- monoclinic Mo7WN12 (space group C2, monoclinic), (1 1 2) surface: r2SCAN surface energy γ 2.44 J/m2
- homoepitaxial Cu(100) film grown at 0.001 ML/s, 308 K and +2% strain: PBE barriers and bonds in kinetic Monte Carlo base-10 logarithm of the areal density of islands in cm⁻² 12.48, relative exposed seed area (1 ML deposited) 4.98 %
- tetragonal IrOsSmP2 (space group P4/nmm, tetragonal): r2SCAN crystallographic density Dx 12.07 g/cm³, Fermi-level density of states 0.355 per eV per atom
- orthorhombic Cd3Cs2Te4 (space group Ibam, orthorhombic): HSE06 computed bandgap 2.45 eV [measured: band gap = 2.45 eV (direct)]